Calculated properties

TaW2Mo (P4/mmm) / HSE06 hybrid DFT / DOS near E_F (about ±0.4 eV): 0.345 states/eV per atom
L12 Ni3Sn (Pm-3m) / PBEsol+DMFT / largest screened d-shell local moment in the paramagnetic phase: 0.087 Bohr magnetons / largest instantaneous d-shell magnetic moment: 0.986 Bohr magnetons
SrPdAgGe2 (I-4m2), Ga atom occupying a Ge lattice site, 1 out of 10 / TM (remark: doubtful: it includes the strain energy of another functional's geometry) / energy of substitution: 0.12 eV
HfFePtAl (F-43m) / HSE06 hybrid DFT / DOS near E_F (about ±0.2 eV): 0.344 states/eV per atom / spin polarization near the Fermi level: 17.05 % / largest atomic spin magnetic moment: 1.696 Bohr magnetons
ordered Ag3In0.5Al0.5 (R-3), neutral In antisite on the Al site, calculated in a cell of 32 atoms / r2SCAN meta-GGA / DOS near E_F (about ±0.4 eV): 0.261 states/eV per atom
Rb2PdSSe (Cmc2_1), neutral interstitial H atom, calculated in a cell of 30 atoms / r2SCAN+D3(BJ)-ATM / calculated largest gap near E_F: 0.726 eV / calculated energy gap between occupied and unoccupied states: 0.118 eV
LaTa2Fe3 (P4/mmm), (110) surface, 8.6 Å film / HISS (remark: doubtful) / work function φ: 3.52 eV
SrMg3Hf2Zr2Sb8 (C2/m) / PET-OMat-S (machine-learned potential) / E_f: -0.43 eV atom⁻¹
K4Pt2TeSe3 (Cm) / PET-OMAD-S (machine-learned potential) / transverse elastic wave velocity in the polycrystal: 1.561 km s⁻¹ / Debye temperature (elastic): 171.2 K
Cs2CaClI3 (Immm), (010) surface, 15.1 Å film / HSE06 hybrid DFT / γ_surf: 0.12 J m⁻²
CdSn2I6 (C2/m) / DFT-LDA (remark: doubtful: it includes the strain energy of another functional's geometry) / E_f: -0.85 eV atom⁻¹
BaIrGa6 (P4/mmm) / vdW-DF2 / DOS near E_F (about ±0.4 eV): 0.401 states/eV per atom